DFT results

| compound | system | functional | remark | saddle-point energy relative to the isolated reactants [eV] | transition-state energy relative to the adsorbed state [eV] | transition-state energy difference between the inhibited and uninhibited surfaces (inhibited − uninhibited, each at its best site) [eV] |
|---|---|---|---|---|---|---|
| amorphous Ta2O5 surface with an OH density of 4.7 nm⁻² | reaction O-H* + MoO2Cl2 → O-MoOCl2(OH)* at a full inhibitor layer of aniline (bound by aniline + OH* → C6H6N* + H2O; 3.9 per nm²), less one molecule per cell,, lateral cell area: 1.27 nm² | HSE06-D3(BJ)//r2SCAN+rVV10 | not checked against measurements; an unconfirmed saddle; one patch of a glass that a learned potential made; the slab has a lower form | 0.34 | 1.11 | 2.08 |